Computed values

Compound & Symmetry & Case & Functional & Remark & Result \\
\hline
Ta4Zr2C3 & P31m & on the lattice of Ta4Nb2C3 & DFT-r2SCAN & - & density of states within about 0.2 eV of the Fermi level 0.647 states/eV per atom \\
BaCoNiP$_2$ & I$\bar{4}$m2 & - & DFT-HSE06 & - & elastic constant C13 56.21 GPa; elastic constant C33 113.0 GPa; elastic constant C44 51.90 GPa; largest spin moment on one atom 1.528 μB; Poisson's ratio (Hill average) 0.233; longitudinal speed of sound in a polycrystal 5.053 km/s \\
La$_2$NiPtZn & Cm & - & PET-OMat-S (machine-learned potential) & - & volume 21.9 Å³ per atom \\
2H-WTe2 & P63/mmc & +1.6% uniaxial strain along [0001] & DFT-r2SCAN & - & computed smallest direct gap 1.102 eV \\
CdZn$_5$SSe$_5$ & Cm & strained +2.4% in shear between [001] and [010] & DFT-PBEsol & - & energy relative to the unstrained cell 0.937 meV/atom; shear stress 0.552 GPa \\
TaPt & P4/nmm & - & SCAN & - & volume 16.3 Å³ per atom \\
Sn$_2$NiF$_6$ & P$\bar{3}$ & - & SCAN0 & - & magnetic moment 0.22 μB per atom \\
Al$_4$BAs$_5$ & R3m & - & DFT-HSE06 & - & computed smallest direct gap 1.039 eV; hole mass (harmonic mean over directions) 0.232 m_e \\
Mg$_2$SiO$_4$ & P$\bar{3}$m1 & uniaxial strain ∥ [11$\bar{2}$0]: +1.2% & rigid-ion Morse (force field) & - & energy relative to the unstrained cell 0.478 meV/atom; uniaxial stress, positive in tension 1.171 GPa \\
BSe & Fm$\bar{3}$m & - & DFT-HSE06 & - & computed band gap 0.00 eV \\
Ta2Co3Cu & R-3m & - & DFT-PBEsol & - & volume 12.4 Å³ per atom \\
Pd$_4$Ni & I4/mmm & - & LDA (VWN) & - & magnetic moment 0.36 μB per atom \\
K$_3$NaS$_4$O$_{10}$ & Pm & - & DFT-PBEsol & - & volume 16.6 Å³ per atom \\
Ga$_2$SnI$_6$ & R3 & - & SCAN+rVV10 & - & volume 40.0 Å³ per atom \\
Na2CaPbCl6 & R3 & - & PBEsol+D3(BJ) & doubtful: it includes the strain energy of another functional's geometry & formation energy -1.89 eV per atom \\
Ca4Ir2PdPtZn2 & Cm & - & PET-OMAD-S (machine-learned potential) & - & volume 20.1 Å³ per atom \\
GeTiO$_4$ & Cmmm & - & DFT (LDA) & - & volume 9.7 Å³ per atom \\
AlGaN$_2$ & P$\bar{4}$m2 & SL with (m, n) = (2, 2) & evGW0@r²SCAN & - & computed band gap 4.50 eV \\
Li$_2$ZnCl$_2$Br$_2$ & Cmmm & - & DFT-r2SCAN & - & density 3.508 g/cm³; mean distance to the nearest neighbour 2.562 Å; lattice constant a 7.320 Å; lattice constant b 10.91 Å; lattice constant c 3.673 Å; mean distance from the Zn site to its 6 nearest neighbours 2.563 Å \\
Pt$_3$Pd$_3$Ag$_3$InGa$_2$ & Cmm2 & - & DFT-HSE06 & - & computed band gap 0.00 eV \\
SrCaSc4O8 & F-43m & - & DFT-PBEsol & - & longitudinal speed of sound in a polycrystal 7.224 km/s; transverse speed of sound in a polycrystal 3.413 km/s; elastic Debye temperature 479.9 K \\
Cd$_4$ZnS$_5$ & I$\bar{4}$m2 & - & SevenNet-l3i5 (machine-learned potential) & - & formation energy -0.67 eV per atom \\
VRuIr$_2$O$_8$ & Immm & - & DFT-HSE06 & doubtful: the cells may be in different spin or electronic states, so their differences needn't come from the stated change & density of states within about 0.4 eV of the Fermi level 0.143 states/eV per atom \\
InBN$_2$ & P$\bar{4}$m2 & - & PET-MAD-S 1.6+D3(BJ) (machine-learned potential) & - & volume 9.9 Å³ per atom \\